[r2SCAN+rVV10 with HSE06 band edges] ordered Ga0.5Al0.5Sb [P-4m2], potassium substituting for aluminum (K_Al), chemically ordered alloy, growth conditions giving the lowest formation energy, Δμ(K) = -1.19 eV, Δμ(Al) = -0.4 eV with respect to elemental K and Al (remark: not converged with the cell's size; not checked against measurements): E_form at the VBM (q = -1) = 3.98 eV, E_form at the VBM (q = -2) = 4.45 eV, midgap formation energy = 3.35 eV
[r2SCAN with HSE06 band edges] ferroelectric lithium niobate [R3c], gold interstitial (Au_i), best-case growth conditions for incorporation, μ_Au = 0 eV with the elemental standard state as zero (remark: a lower state may be missing; the guest may have taken a host atom's site; not checked against measurements): E_form at the VBM (q = +3) = -3.91 eV, E_form at the VBM (q = +1) = 0.82 eV, midgap formation energy = 3.33 eV
[r2SCAN with HSE06 band edges] ordered Ga0.25Al0.75P [P-43m], iridium substituting for gallium (Ir_Ga), chemically ordered alloy, growth conditions giving the lowest formation energy, Δμ(Ir) = -1.21 eV, Δμ(Ga) = -0.42 eV with respect to elemental Ir and Ga (remark: not checked against measurements): E_form at the VBM (q = +2) = 1.76 eV, E_form at the VBM (q = +1) = 2.15 eV, E_form at the VBM (q = 0) = 3.17 eV, E_form at the VBM (q = -1) = 4.63 eV, E_form at the VBM (q = -2) = 7.04 eV, midgap formation energy = 3.17 eV
[r2SCAN with HSE06 band edges + a polaron self-interaction correction] Al7 B1 N8 [Cm], gadolinium substituting for boron (Gd_B), chemically ordered alloy, growth conditions giving the lowest formation energy, Δμ(Gd) = -1.4 eV, Δμ(B) = -0.47 eV with respect to elemental Gd and B (remark: the host itself is unstable; the chemical potentials are unsure; not converged with the cell's size; the guest's 4f shell is frozen; not checked against measurements): E_form at the VBM (q = +1) = -1.06 eV
[r2SCAN with HSE06 band edges + a hydrogenic model with r2SCAN's band mass] MgZnO2 [Pmc21], interstitial K, an ordered alloy, in the growth that favours it most, with chemical potentials relative to the elements of -0.62 eV for K (remark: a lower state may be missing; the host itself is unstable; the chemical potentials are unsure; not checked against measurements): E_form at the VBM (q = 0) = 4.67 eV
[r2SCAN with HSE06 band edges] HfZrO4 [Cmmm], Cd on Hf's site, in the growth that favours it most, with chemical potentials relative to the elements of -1.42 eV for Cd and -9.21 eV for Hf (remark: the host itself is unstable; the chemical potentials are unsure; not checked against measurements): E_form at the VBM (q = -2) = 5.27 eV, midgap formation energy = -0.03 eV
[r2SCAN+rVV10 with HSE06 band edges] rhombohedral Bi2Te3 [R-3m], Ti on Bi's site, in the growth that favours it most, with chemical potentials relative to the elements of -1.61 eV for Ti and 0 eV for Bi (remark: the defect may not keep this charge in a larger cell; not checked against measurements): E_form at the VBM (q = -2) = 2.94 eV
[r2SCAN with HSE06 band edges] ordered In0.25Al0.75P [P-43m], tungsten substituting for aluminum (W_Al), chemically ordered alloy, growth conditions giving the lowest formation energy, Δμ(W) = -0.43 eV, Δμ(Al) = -1.08 eV with respect to elemental W and Al (remark: not checked against measurements): E_form at the VBM (q = +3) = 1.52 eV, E_form at the VBM (q = +2) = 1.22 eV, E_form at the VBM (q = +1) = 1.54 eV, E_form at the VBM (q = 0) = 3.12 eV, E_form at the VBM (q = -1) = 5.25 eV, E_form at the VBM (q = -2) = 8.12 eV